First-principles data

When a threefold-coordinated Si atom (Si_2O≡Si•) near the interface of Al-doped HfO<sub>2</sub>/SiO<sub>2</sub> on Si(001) (0.4 Å into the Si from interface 4, the lower (001) face of Si against SiO2, total charge 0, reaction: Si• + H2 → Si-H + H) is calculated with HSE (remark: one path at one site in one model; the released atom ends up bonded, not free; an end point may not be fully relaxed; this method missed its lab check), the energy of the transition state relative to the neutral dangling bond alone and H2 in the gas is 1.02 eV and the energy of the final state relative to the neutral dangling bond alone and H2 in the gas is 0.08 eV.